Computed values

When orthorhombic ordered Ge0.5Si0.5F3 [Fmmm] is calculated with r²SCAN+rVV10, the mean atoms-in-molecules (AIM) charge on Ge is 1.63 e, the mean atoms-in-molecules (AIM) charge on Si is 3.41 e and the mean atoms-in-molecules (AIM) charge on F is -0.84 e.